First-principles data

With PET-OMat-S (machine-learned potential), we obtain for intermetallic Li₃CeBi₂ [P3̄m1] (+0.75% isotropic strain within the (101̄0) plane) a lowest zone-centre optic mode frequency (negative when imaginary) of 60.39 cm^-1. With PET-OMat-S (machine-learned potential), we obtain for Ga5PAs2Sb2 [Imm2] a lowest zone-centre optic mode frequency (negative when imaginary) of 53.08 cm^-1. Calculations on HfVW$_2$ [Cmmm, No. 65] with PBEsol yield a lowest zone-centre optic mode frequency (negative when imaginary) of 80.64 cm^-1, a λ$_e$-ph of 0.686 and an electron mean free path (EMFP) at 300 K of 4.933 nm. With PET-OMat-S (machine-learned potential), we obtain for B20 CoSi [P213] (+1.2% uniaxial strain along [110]) a lowest zone-centre optic mode frequency (negative when imaginary) of 176.6 cm^-1.